According to RPBE//r2SCAN+rVV10, the etch step *Zn + *SH + HF(g) + H2O(g) → *Zn-F + H2O(g) + H2S(g) (HF turning SH into H2S, with H2O as the proton's relay) on ZB ZnS(110) with H2S at one per top Zn site, one in three dissociated to SH and H (A = 1.22 nm² per surface cell) (remark: not checked against measurements; a lower path may exist; the product is barely a minimum; the reference surface relaxed to a lower form) has a transition-state energy relative to the adsorbed products of 0.00 eV. At the r2SCAN+rVV10 level, the reaction O-Hf(NMe2)3* + H2O → O-Hf(NMe2)2(OH)* + HNMe2 (co-reactant's ligand exchange; following O-H* + Hf(NMe2)4 → O-Hf(NMe2)3* + HNMe2; the grafted Hf is bonded to one O and two OH of the surface) on hydroxylated hexagonal La2O3(0001) surface with 10.0 OH/nm² (lateral cell area of 1.20 nm²) (remark: this method missed its lab check on barriers; a higher saddle may lie on the way; the saddle covers only a later part of the step; the saddle covers only part of the step) shows an energy barrier of the reverse surface reaction, from adsorbed products of 0.01 eV. According to HSE06-D3(BJ)//r2SCAN+rVV10, the etch step HF(g) → F (on 1 W) + H (on 1 O) (HF splitting its H-F bond, starting over W and O) on WO3(001) (monoclinic phase, bare surface) (A = 1.08 nm² per surface cell) (remark: not checked against measurements; the product is barely a minimum) has a reverse activation energy of 0.01 eV. At the HISS level, a Si dangling bond (backed by two Si and one Ge, a centre of the Pb family) near the interface of SiO2/Si0.5Ge0.5(001) strained to Si (0.9 Å into the Si0.5Ge0.5 from interface 1, total charge 0, reaction: Si-H → bare Si + H in a nearby bond) (remark: one path at one site in one model; more than one step, with one saddle converged; the products have a lower arrangement; the same calculation in HSE06 missed its lab check) shows a reverse activation energy of 0.71 eV. At the r2SCAN+rVV10 level, a regular Ga-O bond near the interface of Al2SiO5-covered GaN(0001) (0.1 Å into the amorphous Al2SiO5 from interface 1, the Ga face, (0001), of GaN against Al2SiO5, total charge 0, reaction: Ga-O + H2 → Ga-H + H-O) (remark: one path at one site in one model; the products have a lower arrangement; not checked against measurements) shows a reverse activation energy of 0.23 eV and a reaction energy ΔEr (EFS − EIS) of 0.99 eV. At the RPBE//r2SCAN+rVV10 level, the reaction Bi (second layer) + Ge (top layer) → Bi (top layer) + Ge (second layer) (direct exchange between the top two layers; the two bonded atoms swap places directly, with no adatom or vacancy to help) on clean Si(001)-(2×1) with a top layer of Ge (lateral cell area of 2.36 nm²) (remark: not checked against measurements; may be too high, as neighbouring dimers tilt alike at a saddle) shows a reverse activation energy, taken as the largest rise from a minimum to a saddle point of 1.60 eV. According to r2SCAN+rVV10, the etch step (*Si)SiF3 + *Ge-F → *Si-*Ge + SiF4(g), where the two that stay were already bonded before the step (SiF4 leaving, with a neighbour's F; once the site has reacted with 2 F2) on Si0.5Ge0.5(100)-(2×1):F (one F per dimer atom) (site: Si, initial bonds (Å): F 1.56, F 1.58, F 1.60, Si 2.33, bond broken: 2.33 Å, cell area: 1.22 nm²) (remark: this method missed its lab check on barriers; may include the relief of strain in an etched pit; one random arrangement of the alloy) has a backward activation energy Ea,b (adsorbed products as reference) of 0.89 eV. At the r2SCAN+rVV10 level, the etch step *GaF + HF(g) → *GaF-F + H (on 1 O), where F is shared with In (HF splitting its H-F bond; once the site has reacted with 1 HF) on InGaZnO4 (amorphous, clean surface) (at a site with one Ga that starts bonded to O at 1.87, O at 1.89, O at 1.90, O at 1.94 and F at 2.20 Å, 1.16 nm² cell) (remark: not checked against measurements; a barrierless path may exist; a higher saddle may lie on the way; one patch of a glass that a learned potential made; the product is barely a minimum; the reference surface relaxed to a lower form; the saddle covers only a later part of the step; the saddle covers only part of the step) shows a reverse activation energy of 0.02 eV.